Calculated properties

| formula | space group | case | theory | result |
|---|---|---|---|---|
| cubic InLi₄F₇ | F4̄3m, No. 216 | - | DFT (r2SCAN) | net magnetic moment 0.00 μB per atom |
| rhombohedral Fe₇Ge | R3̄m, No. 166 | double counting: fixed, bands: r2scan, kelvin: 600 | r2SCAN+DMFT at 600 K with a fixed double counting, paramagnetic | paramagnet's gap by DMFT 0.0 eV; paramagnet's largest lasting local moment along one axis by DMFT 2.23 μB; largest instantaneous local moment along one axis by DMFT 2.55 μB |